Computed values

ZnIr2Se4 [Fd-3m] by DFT-r2SCAN => enthalpy of formation -0.49 eV per atom
VCoSbAs [P3m1] by DFT-r2SCAN => enthalpy of formation -0.25 eV per atom